[B3LYP-D4/C-PCM with no outer waters] water-solvated [Cu(C4H5NO4)(H2O)2] complex, square pyramidal, doublet, ligand bound by 1 amine N and 2 carboxyl O; ligand, in any protonation state: L-aspartate: shortest bond length from Cu to the ligand's carboxyl O = 1.954 Å, longest bond length from Cu to the ligand's carboxyl O = 1.999 Å, bond length from Cu to the ligand's amine N = 2.211 Å, shortest bond length from Cu to water = 2.031 Å, longest bond length from Cu to water = 2.050 Å